DFT results

formula, space group, case, functional, remark, result
Zr₂AgIn (110), "P4/mmm, no. 123", thickness t = 6.6 Å, vdW-DF-C09, -, N(E) within ~0.2 eV of EF 0.975 states/eV per atom
LaCu₂GaGe (100), "P4/nmm, no. 129", thickness t = 6.3 Å, DFT (LDA), doubtful, N(E) within ~0.2 eV of EF 0.639 states/eV per atom
CaMg6Y2, P6/mmm, -, hybrid DFT (HSE06), -, N(E) within ~0.2 eV of EF 0.698 states/eV per atom
HfIn2, -, "(001) film, about 13 Å thick", rev-vdW-DF2, -, N(E) within ~0.2 eV of EF 0.439 states/eV per atom
Ag₄Zn₅ (100), "I4/mmm, no. 139", thickness t = 4.1 Å, hybrid DFT (HSE06), -, N(E) within ~0.2 eV of EF 0.442 states/eV per atom
BaPdAs, "P-6m2, no. 187", -, DFT (r2SCAN), -, N(E) within ~0.2 eV of EF 0.568 states/eV per atom; Fermi velocity averaged over the Fermi surface 4.856 10⁵ m/s
Zr2TiCu, P4/mmm, "(110) surface, 6.5 Å film", r2SCAN+D3(BJ)-ATM, -, N(E) within ~0.2 eV of EF 1.374 states/eV per atom
PdGeSe4, P2/m, -, r2SCAN+D3(BJ), -, N(E) within ~0.2 eV of EF 0.125 states/eV per atom
Sc₃Rh₂PdGa₃ (10-10), "P-62m, no. 189", thickness t = 12.4 Å, hybrid DFT (HSE06), doubtful, N(E) within ~0.2 eV of EF 0.571 states/eV per atom
Ga₃NPSb (100), "Imm2, no. 44", thickness t = 3.7 Å, DFT (r2SCAN), -, N(E) within ~0.2 eV of EF 0.171 states/eV per atom
ScPdSi (11-20), "P-6m2, no. 187", thickness t = 10.6 Å, DFT (r2SCAN), "doubtful: the cells may differ in a second way, such as a distortion that only some of them made, so their differences needn't come from the stated change", N(E) within ~0.2 eV of EF 0.424 states/eV per atom
Sn₃Se₄, "R-3m, no. 166", "two-dimensional (2D) nanosheet, 1 ML", DFT (LDA), doubtful, N(E) within ~0.2 eV of EF 0.474 states/eV per atom